DFT results

[HSE] La₄Ga₃ (R3̄, No. 148): cell volume per atom = 28.3 Å3/atom